Computed values

Mg3RhZn8 in R3m; r²SCAN; Rh 4d contribution to N(EF) in states per eV per Rh atom: 0.39; Zn 3d contribution to N(EF) in states per eV per Zn atom: 0.005
La2Pd4GeAs3 in P-4m2; r²SCAN; As 4p contribution to N(EF) in states per eV per As atom: 0.35
CaSc2Cu4Si4 in Immm; r²SCAN; Ca 3d contribution to N(EF) in states per eV per Ca atom: 0.29; Sc 3d contribution to N(EF) in states per eV per Sc atom: 0.49; Cu 3d contribution to N(EF) in states per eV per Cu atom: 0.11; Si 3p contribution to N(EF) in states per eV per Si atom: 0.29
Y2CSb in R-3m; r²SCAN; Y 4d contribution to N(EF) in states per eV per Y atom: 0.25; C 2p contribution to N(EF) in states per eV per C atom: 0.026; Sb 5s contribution to N(EF) in states per eV per Sb atom: 0.009; Sb 5p contribution to N(EF) in states per eV per Sb atom: 0.46
Mn3Ge in Pm-3n; r²SCAN; Mn 3d contribution to N(EF) in states per eV per Mn atom: 0.59; Ge 4s contribution to N(EF) in states per eV per Ge atom: 0.020; Ge 4p contribution to N(EF) in states per eV per Ge atom: 0.16
Sr2Cu3AuAs4 in P-4m2; r²SCAN; Sr 4d contribution to N(EF) in states per eV per Sr atom: 0.17; Cu 3d contribution to N(EF) in states per eV per Cu atom: 0.22; Au 5d contribution to N(EF) in states per eV per Au atom: 0.21; As 4s contribution to N(EF) in states per eV per As atom: 0.027; As 4p contribution to N(EF) in states per eV per As atom: 0.55
RbHgSb in P63/mmc; r2SCAN+rVV10; Hg 5d contribution to N(EF) in states per eV per Hg atom: 0.006; Sb 5s contribution to N(EF) in states per eV per Sb atom: 0.00; Sb 5p contribution to N(EF) in states per eV per Sb atom: 0.074
Hg3GaBr in C2; r2SCAN+rVV10; Hg 5d contribution to N(EF) in states per eV per Hg atom: 0.010; Ga 4s contribution to N(EF) in states per eV per Ga atom: 0.12; Ga 4p contribution to N(EF) in states per eV per Ga atom: 0.36; Br 4p contribution to N(EF) in states per eV per Br atom: 0.078
MgRhZn2 in P4/mmm; r²SCAN; Rh 4d contribution to N(EF) in states per eV per Rh atom: 0.68; Zn 3d contribution to N(EF) in states per eV per Zn atom: 0.016
Hf2VNi2Pd2As4 in Pm; r²SCAN; Hf 5d contribution to N(EF) in states per eV per Hf atom: 0.24; V 3d contribution to N(EF) in states per eV per V atom: 0.75; Ni 3d contribution to N(EF) in states per eV per Ni atom: 0.32; Pd 4d contribution to N(EF) in states per eV per Pd atom: 0.15; As 4s contribution to N(EF) in states per eV per As atom: 0.010; As 4p contribution to N(EF) in states per eV per As atom: 0.14
Ca2Pd3AuSb4 in P-4m2; r²SCAN; Ca 3d contribution to N(EF) in states per eV per Ca atom: 0.18; Pd 4d contribution to N(EF) in states per eV per Pd atom: 0.22; Au 5d contribution to N(EF) in states per eV per Au atom: 0.11; Sb 5s contribution to N(EF) in states per eV per Sb atom: 0.040; Sb 5p contribution to N(EF) in states per eV per Sb atom: 0.39
Sr2Ni3Al9 in C2/c; r²SCAN; Sr 4d contribution to N(EF) in states per eV per Sr atom: 0.35; Ni 3d contribution to N(EF) in states per eV per Ni atom: 0.16; Al 3p contribution to N(EF) in states per eV per Al atom: 0.14
La3Ir2Pt2Ge4 in Immm; r²SCAN; La 5d contribution to N(EF) in states per eV per La atom: 0.79; La 4f contribution to N(EF) in states per eV per La atom: 0.092; Ir 5d contribution to N(EF) in states per eV per Ir atom: 0.30; Pt 5d contribution to N(EF) in states per eV per Pt atom: 0.25; Ge 4s contribution to N(EF) in states per eV per Ge atom: 0.021; Ge 4p contribution to N(EF) in states per eV per Ge atom: 0.43
Ti7Ga3 in C2/m; r²SCAN; Ti 3d contribution to N(EF) in states per eV per Ti atom: 0.92; Ga 4s contribution to N(EF) in states per eV per Ga atom: 0.016; Ga 4p contribution to N(EF) in states per eV per Ga atom: 0.25
Mg2Ni in I4/mcm; r²SCAN; Ni 3d contribution to N(EF) in states per eV per Ni atom: 0.31
Y2Cu2Si3 in Cmcm; r²SCAN; Y 4d contribution to N(EF) in states per eV per Y atom: 0.36; Cu 3d contribution to N(EF) in states per eV per Cu atom: 0.064; Si 3p contribution to N(EF) in states per eV per Si atom: 0.15